With DFT (r2SCAN), we obtain for Ir3Mn (space group Pm-3m) a manganese 3d occupation number per atom of 5.6, an occupied Mn 3d band center relative to the Fermi level of -2.80 eV, an iridium 5d occupation number per atom of 7.9 and an occupied Ir 5d band center relative to the Fermi level of -3.49 eV.